Within DFT (PBEsol), Cu2 Ga1 In1 O4 [P6̄m2, #187] (remark: doubtful: two programs disagree under PBEsol) is found to have a direction-averaged hole mass m_h (harmonic mean) of 2.954 m₀. Br1 Ca2 Cd1 I5 [Cm, #8] was studied in GLLB-SC, where its calculated band gap equals 4.09 eV.